DFT results

According to DFT (PBEsol), VMoO5 (vanadyl molybdate) (space group P4/n) (remark: doubtful) has a net magnetic moment of 0.09 μB per atom.
According to LAK, LaRh3In4 (space group Im-3m) (remark: doubtful: the cell and its end members may not have kept one structure) has an energy of mixing from RhIn and LaIn in the Pm-3m structure of 524.6 meV/atom.
According to DFT (PBEsol), ordered W0.8Mo0.2C (space group P-6m2) has a bulk modulus of 402 GPa.
At the r2SCAN meta-GGA level, C substituting for N (C_N) in GaAlNP (space group Pmc21) (1 of 8 replaced) shows a calculated widest gap near the Fermi level of 0.450 eV and a calculated gap between filled and empty levels of 0.000 eV.
According to DFT (PBEsol), the (001) surface of AuAl8 (space group I4/mmm) (8.0 Å film) has a calculated band gap of 0.00 eV.
At the DFT-LDA level, a neutral Li interstitial (Li_i) in ordered Cd0.6Hg0.4S0.8Te0.2 (space group Imm2) (relative to the pure elements, supercell of 30 atoms) (remark: doubtful: it includes the strain energy of another functional's geometry) shows a formation energy of -0.89 eV.
According to DFT (PBEsol), Ba substituting for Rb (Ba_Rb) in RbCuO (space group I4/mmm) (1 of 12 replaced) (remark: doubtful) has a net spin moment of the cell of 0.333 μB and a largest spin moment on one atom of 0.007 μB.
According to r2SCAN meta-GGA, a sheet of Mg2SeI2 has an ionization potential of 6.48 eV.
At the HSE06 hybrid DFT level, MgCd2Te3 (010) (space group Cc) (6.9 Å thick layer) shows a surface energy of 0.31 J/m².
According to HSE06 hybrid DFT, a neutral Ta-on-Mo antisite (site 1 of 4) in TaMo15 (space group Pm-3m) (32-atom cell) has a density of states within about 0.4 eV of the Fermi level of 0.413 states/eV per atom.
According to HSEsol, CoPt2Ni (110) (space group Pmm2) (8.6 Å thick layer) has a calculated band gap of 0.00 eV.
At the r2SCAN meta-GGA level, Zr6FeCo5 (space group Cmmm) shows a formation energy of -0.30 eV per atom.